Simulation summary

GGA-PBEsol gives Ti2MoVSi4 (Pmmm, #47) a density of states N(E) averaged over approximately E_F ± 0.2 eV of 0.614 states/eV per atom.